[DFT (r2SCAN)] WAl5 (P6322), (10-10) surface, 8.5 Å film: DOS near EF (about ±0.2 eV) = 0.455 states/eV per atom
[DFT (PBEsol)] Li2AgCd (F-43m), (100) surface, 6.9 Å film (remark: doubtful): DOS near EF (about ±0.2 eV) = 0.464 states/eV per atom
[DFT (PBEsol)] L12 FePd3, (1 1 1) slab, 4.4 Å film (remark: doubtful): DOS near EF (about ±0.2 eV) = 0.999 states/eV per atom, spin polarization P close to the Fermi level = -58.61 %
[PW91] In, (110) film, about 13 Å thick, with W for the outermost In: DOS near EF (about ±0.2 eV) = 1.139 states/eV per atom
[DFT (PBEsol)] hcp Mg, (0001) slab, 7.7 Å film (remark: doubtful: the k-mesh, or the interpolation on it, may be too coarse): DOS near EF (about ±0.2 eV) = 0.424 states/eV per atom
[DFT-LDA] delta-Al3Ni2: DOS near EF (about ±0.2 eV) = 0.271 states/eV per atom
[RPBE] VN (P6_3/mmc), (10-10) slab, 7.1 Å film: DOS near EF (about ±0.2 eV) = 0.722 states/eV per atom
[DFT-LDA] Mo2W (Cmcm), (0 0 1) slab, 8.9 Å film: DOS near EF (about ±0.2 eV) = 0.920 states/eV per atom
[optB88-vdW] WMoSi4 (C2/m), (100) surface, 7.9 Å film: DOS near EF (about ±0.2 eV) = 0.507 states/eV per atom
[vdW-DF2] VZrS2Se2 (Pm): DOS near EF (about ±0.2 eV) = 0.465 states/eV per atom, spin polarization P close to the Fermi level = 80.37 %, maximum local spin moment = 1.294 Bohr magnetons
[DFT-LDA] GaSc (Pm-3m), (1 1 0) slab, 9.5 Å film: DOS near EF (about ±0.2 eV) = 0.831 states/eV per atom
[DFT (r2SCAN)] rhombohedral Sb (R-3m) (remark: doubtful): DOS near EF (about ±0.2 eV) = 0.057 states/eV per atom
[revPBE] CdAg, (11-20) slab, about 8 Å thick, with Au for the outermost Ag: DOS near EF (about ±0.2 eV) = 0.409 states/eV per atom
[r2SCAN+D3(BJ)] HfSnSe2Te2 (Pm), sheet, 2 layers: DOS near EF (about ±0.2 eV) = 0.173 states/eV per atom
[DFT (PBE)] ReMoS4 (Pm): DOS near EF (about ±0.2 eV) = 0.468 states/eV per atom
[DFT (PBE)] VTaH (Cm), (0 1 0) slab, 6.4 Å film: DOS near EF (about ±0.2 eV) = 0.951 states/eV per atom
[DFT (PBEsol)] Au2Ti (I4/mmm), (0 0 1) slab, 16.9 Å film: DOS near EF (about ±0.2 eV) = 0.975 states/eV per atom, spin polarization P close to the Fermi level = 8.79 %, maximum local spin moment = 0.289 Bohr magnetons
[DFT (PBE)] W2Ti (Fmmm), (1 0 0) slab, 6.3 Å film: DOS near EF (about ±0.2 eV) = 1.316 states/eV per atom
[DFT (PBEsol)] fluorite-type CuAl2, (1 1 0) slab, 4.1 Å film (remark: doubtful): DOS near EF (about ±0.2 eV) = 0.424 states/eV per atom
[DFT (PBEsol)] TiNbO4 (Cmmm), (1 0 0) slab, 13.2 Å film: DOS near EF (about ±0.2 eV) = 0.485 states/eV per atom
[DFT (r2SCAN)] TiZrHfN3 (Imm2): DOS near EF (about ±0.2 eV) = 0.372 states/eV per atom
[DFT (PBE)] PtTe (P63/mmc), (10-10) surface, 11.0 Å film (remark: doubtful): DOS near EF (about ±0.2 eV) = 0.505 states/eV per atom
[DFT (PBE)] Ni3Pt, (111) slab, about 8 Å thick, with Fe for the outermost Pt: DOS near EF (about ±0.2 eV) = 1.380 states/eV per atom, spin polarization P close to the Fermi level = -75.74 %, maximum local spin moment = 3.076 Bohr magnetons
[DFT-LDA] NbP (P-6m2), (11-20) slab, 9.9 Å film: DOS near EF (about ±0.2 eV) = 0.598 states/eV per atom
[DFT (PBE)] CuLaSb2 (P4/nmm), (1 0 0) slab, 4.4 Å film (remark: doubtful): DOS near EF (about ±0.2 eV) = 0.447 states/eV per atom
[optB88-vdW] Heusler AlRu2Ti, (1 1 0) slab, 8.5 Å film: DOS near EF (about ±0.2 eV) = 0.674 states/eV per atom
[rev-vdW-DF2] H2CoO2 (P-3m1), sheet, 3 layers (remark: doubtful: the average over energy may be far from the value at the Fermi level itself, and can even change the other way): DOS near EF (about ±0.2 eV) = 0.894 states/eV per atom
[DFT (PBE)] Al3Ru2 (I4/mmm): DOS near EF (about ±0.2 eV) = 0.257 states/eV per atom
[DFT-LDA] TaS2 (R-3m), ultrathin sheet, 5 layers: DOS near EF (about ±0.2 eV) = 0.485 states/eV per atom
[DFT (PBE)] ReTe2 (Pa-3), (001) surface, 13.1 Å film: DOS near EF (about ±0.2 eV) = 0.611 states/eV per atom
[DFT (PBEsol)] Hf2NbN3 (Immm), (001) surface, 14.2 Å film: DOS near EF (about ±0.2 eV) = 0.445 states/eV per atom
[optB88-vdW] TiZrSi2 (Pmc2_1), (0 1 0) slab, 15.5 Å film: DOS near EF (about ±0.2 eV) = 0.630 states/eV per atom